[HISS] oxygen vacancy with incorporated hydrogen near the interface between amorphous HfO2 and the amorphous InGaZn4O7 beneath it, 1.8 Å into the a-HfO2 from interface 1 (remark: one site in one model; one charge is only metastable; the passivant doesn't stay bonded at the defect; the defect moves or rebonds away from this site; includes a wider rearrangement of the stack; the same calculation in HSE06 missed its lab check): (+3/+2) charge transition level above the a-InGaZn4O7 VBM = 6.34 eV